At the r²SCAN level, AcSc15Te16 [P-3m1] shows an enthalpy of formation of -1.33 eV atom⁻¹.